First-principles data

With r²SCAN, we obtain for Cs2RbAu3As2 (R-3m, no. 166) a formation enthalpy of -0.58 eV per atom.